HfZrSn2Se8 (C2/m) was studied in GGA-PBEsol (remark: doubtful: it includes the strain energy of another functional's geometry), where its mixing enthalpy with respect to Imma ZrSnSe<sub>4</sub> and Imma HfSnSe<sub>4</sub> equals 0.087 meV per atom.